First-principles data

crystal	case	theory	remark	result
the reaction N2H4* + F* → NH2NH* + HF* on Rh(111) precovered with 9.9 F per nm²	1.01 nm² cell	RPBE//rev-vdW-DF2	an adsorbed state may be short-lived	reverse activation barrier from the separately adsorbed products 0.66 eV
gas-phase dissociative electron attachment e⁻ + Co(tBu-dad)2 → Co(tBu-dad) + tBu-dad⁻	tBu-dad: 1,4-di-tert-butyl-1,4-diazabutadiene	ωB97M-V//ωB97X-D3(BJ)	not checked against measurements; spin-contaminated; a ground state's spin is unsure	thermochemical threshold energy at 0 K 3.24 eV